DFT results

Ni2SnO4 in Fd-3m, on the lattice of Ni2GeO4 by DFT-PBEsol (remark: without LO-TO splitting) -> highest optical phonon frequency at Γ 715 cm^-1
SrCaAgSb in F-43m by DFT-PBEsol (remark: without LO-TO splitting) -> highest optical phonon frequency at Γ 151 cm^-1
Ba4InGa5Si2 in Imm2 by r2SCAN+D3(BJ)-ATM -> electronic density of states near the Fermi level (within about 0.4 eV) 0.489 states/eV per atom
Mg2RuGa3 in R-3m by MS-PBEl -> formation energy per atom -0.35 eV atom⁻¹
CdInPS in R3m, +2.4% uniaxial strain along [0001] by DFT-r2SCAN -> mean lateral strain ε_lat -0.611 %
Hf4N4AtBr3 in Fmm2 by optB88-vdW -> electron band mass 0.48 mₑ
MgAuZn in Imma by PET-OMat-S (machine-learned potential) -> Hill shear modulus 38.84 GPa, VRH Young's modulus 101.4 GPa, Poisson's ratio (Voigt–Reuss–Hill average) 0.305, longitudinal acoustic velocity (polycrystalline average) 3.942 km/s, aggregate shear-wave velocity VS 2.089 km/s, Debye characteristic temperature from elastic data 266.1 K
TaPd in P4/mmm by PET-OMat-S (machine-learned potential) -> lowest zone-center optical phonon frequency (negative if imaginary) 130.0 cm^-1
Pb3Sn2CdTe6 in C2/m by DFT-r2SCAN -> D_calc 7.316 g/cc, mean NN distance 3.147 Å, unit-cell edge length a 19.75 Å, b-axis lattice constant 4.533 Å, lattice parameter c 9.070 Å, interaxial angle β in the conventional cell 103.7 degrees
CdTlGaSe2Te2 in C2 by DFT-PBEsol -> computed band-gap energy 0.41 eV
Pb3SnTe4 in C2/m by AM05 -> mean atomic volume 33.1 Å³/atom
ordered SnS0.25Se0.5Te0.25 in R3m, on the lattice of Pb4SSe2Te by DFT-r2SCAN -> mean NN distance 2.926 Å, average of the 6 shortest interatomic distances from the Sn site 3.121 Å
AlBNP in Pmc2_1 by DFT-r2SCAN (remark: without LO-TO splitting) -> highest optical phonon frequency at Γ 883 cm^-1
Au5Cd in P-62m by TM (remark: doubtful: it includes the strain energy of another functional's geometry) -> formation energy per atom -0.09 eV atom⁻¹
D022 VPd3, +3% shear strain between [100] and [001] by GAM -> electronic density of states near the Fermi level (within about 0.2 eV) 1.133 states/eV per atom, average vF 2.486 10⁵ m/s, electron spin polarization in an energy window around EF 44.38 %, maximum atom-resolved spin moment 1.898 μB
BaPtCu4 in P-6m2 by DFT-r2SCAN -> ρ0λ along c 17.10 10⁻¹⁶ Ω m²